At the RPBE on r2SCAN geometries level, Ni migration by the vacancy mechanism in IrAl (Pm-3m) (on Ir's site, paired with a vacancy of Ir) (remark: the same calculation in r2SCAN missed its lab check; may not be converged with the cell's size; an upper bound) shows an activation energy of diffusion at a fixed vacancy concentration of 4.20 eV.
At the r2SCAN on HSE06 geometries level, a pair made of a substitutional tungsten impurity at the hafnium site and a substitutional magnesium impurity at the hafnium site in ordered Hf₀.₅Zr₀.₅O₂ (No. 7) (polar orthorhombic phase, Hf and Zr in alternate (001) planes, charge -2, spin 1, about C1 symmetry, nucleus: Zr with 7 O at 2.07 to 2.31 Å, 3.4 Å from the atom with the most spin) shows a net spin within the atom's Voronoi cell of 0.009 electrons.